Computed values

According to DFT-r2SCAN, the (101) surface of VMo4Si3 (space group I4/mcm) (8.6 Å film) has a ⟨dNN⟩ of 2.503 Å, a slab thickness d between the centres of the outermost atoms of 7.309 Å and a smallest interatomic separation of 2.391 Å.

At the DFT-r2SCAN level, a (1 1 0) slab of intermetallic HfPdAgIn (space group F-43m) (11.6 Å film) shows a ⟨dNN⟩ of 2.751 Å, a slab thickness d between the centres of the outermost atoms of 10.47 Å and a smallest interatomic separation of 2.617 Å.